| Crystal | Symmetry | System | Theory | Remark | Result |
|---|---|---|---|---|---|
| baddeleyite-type hafnium oxide | - | cobalt interstitial (Co_i), total magnetic moment 1 μB for q = 0 and 0 μB for q = -1 | HISS | a lower electronic state was found; such values missed their lab check | relaxation energy (charge 0, from the geometry of charge -1) 1.03 eV; Huang Rhys factor (charge 0, from the geometry of charge -1) 30; effective phonon energy (charge 0, along the 0/-1 configuration coordinate) 28 meV; relaxation energy (charge -1, from the geometry of charge 0) 1.06 eV; Huang Rhys factor (charge -1, from the geometry of charge 0) 30; effective phonon energy (charge -1, along the 0/-1 configuration coordinate) 29 meV |
| c-silicon | - | substitutional selenium next to substitutional selenium (SeSi–SeSi), total magnetic moment 1 μB for q = +1 and 0 μB for q = 0 | DD-r²SCAN | such values missed their lab check | relaxation energy (charge +1, from the geometry of charge 0) 0.02 eV; Huang Rhys factor (charge +1, from the geometry of charge 0) 0.68; effective phonon energy (charge +1, along the +1/0 configuration coordinate) 24 meV; relaxation energy (charge 0, from the geometry of charge +1) 0.02 eV; Huang Rhys factor (charge 0, from the geometry of charge +1) 0.66; effective phonon energy (charge 0, along the +1/0 configuration coordinate) 24 meV |
| α-quartz silica | P3221 | nitrogen interstitial (N_i), μ_tot(q = -2) = 1 μB, μ_tot(q = -3) = 0 μB, q = -3 in a metastable atomic configuration | HSE06 | one charge is never the lowest (negative U); an unsure charge correction; such values missed their lab check | relaxation energy (charge -2, from the geometry of charge -3) 2.15 eV; relaxation energy (charge -3, from the geometry of charge -2) 2.20 eV |
| hexagonal gallium nitride | - | substitutional lead impurity at the gallium site (PbGa), total magnetic moment 1 μB for q = 0 and 0 μB for q = -1 | r2SCAN | one charge would lose its carrier to a band; such values missed their lab check | relaxation energy (charge 0, from the geometry of charge -1) 0.58 eV; Huang Rhys factor (charge 0, from the geometry of charge -1) 11; effective phonon energy (charge 0, along the 0/-1 configuration coordinate) 44 meV; relaxation energy (charge -1, from the geometry of charge 0) 0.44 eV; Huang Rhys factor (charge -1, from the geometry of charge 0) 9.3; effective phonon energy (charge -1, along the 0/-1 configuration coordinate) 39 meV |
| beta-silicon nitride | P63/m | substitutional phosphorus impurity at the silicon site next to a hydrogen interstitial (P_Si–H_i), μ_tot(q = +2) = 0 μB, μ_tot(q = +1) = 1 μB, q = +2 in a metastable atomic configuration | DD-r²SCAN | a lower electronic state was found; it has rearranged away from the named sites; one charge is never the lowest (negative U); the pair isn't bound at some charges; from an extrapolated curve; such values missed their lab check | relaxation energy (charge +1, from the geometry of charge +2) 2.69 eV |
| InGaZnO4 (IGZO) | P2/m | substitutional silver impurity at the gallium site (AgGa), ordered cation arrangement, net magnetization 0 μB (q = 0), 1 μB (q = -1) | HISS | such values missed their lab check | relaxation energy (charge 0, from the geometry of charge -1) 1.03 eV; Huang Rhys factor (charge 0, from the geometry of charge -1) 21; effective phonon energy (charge 0, along the 0/-1 configuration coordinate) 45 meV; relaxation energy (charge -1, from the geometry of charge 0) 1.12 eV; Huang Rhys factor (charge -1, from the geometry of charge 0) 24; effective phonon energy (charge -1, along the 0/-1 configuration coordinate) 42 meV |
| 4H-silicon carbide | P63mc | substitutional silver impurity at the silicon site (AgSi), at the h site of Si, total magnetic moment 1 μ_B for q = -2 and 0 μ_B for q = -3, metastable configuration for q = -3 | DD-r²SCAN | such values missed their lab check | relaxation energy (charge -2, from the geometry of charge -3) 0.27 eV; Huang Rhys factor (charge -2, from the geometry of charge -3) 3.6; effective phonon energy (charge -2, along the -2/-3 configuration coordinate) 64 meV; relaxation energy (charge -3, from the geometry of charge -2) 0.28 eV; Huang Rhys factor (charge -3, from the geometry of charge -2) 3.6; effective phonon energy (charge -3, along the -2/-3 configuration coordinate) 67 meV |
| monoclinic zirconia | - | substitutional tungsten impurity at the zirconium site (WZr), total magnetic moment 1 μB for q = +1 and 2 μB for q = 0 | r2SCAN | such values missed their lab check | relaxation energy (charge +1, from the geometry of charge 0) 0.86 eV; Huang Rhys factor (charge +1, from the geometry of charge 0) 15; effective phonon energy (charge +1, along the +1/0 configuration coordinate) 48 meV; relaxation energy (charge 0, from the geometry of charge +1) 0.84 eV; Huang Rhys factor (charge 0, from the geometry of charge +1) 16; effective phonon energy (charge 0, along the +1/0 configuration coordinate) 46 meV |
| corundum (alumina) | - | hydrogen interstitial (H_i), total magnetic moment 0 μB for q = +1 and 1 μB for q = 0 | HISS | one charge is never the lowest (negative U); from an extrapolated curve; such values missed their lab check | relaxation energy (charge 0, from the geometry of charge +1) 4.66 eV |
| beta-Ga2O3 | C2/m | Te on O's site, on the O site with 3 Ga neighbours at a mean 1.91 Å, net spin 1 μB at charge +3 and 0 μB at charge +2 | HSE06 | one charge is never the lowest (negative U); such values missed their lab check | relaxation energy (charge +3, from the geometry of charge +2) 1.08 eV; Huang Rhys factor (charge +3, from the geometry of charge +2) 41; effective phonon energy (charge +3, along the +3/+2 configuration coordinate) 21 meV; relaxation energy (charge +2, from the geometry of charge +3) 1.13 eV; Huang Rhys factor (charge +2, from the geometry of charge +3) 44; effective phonon energy (charge +2, along the +3/+2 configuration coordinate) 21 meV |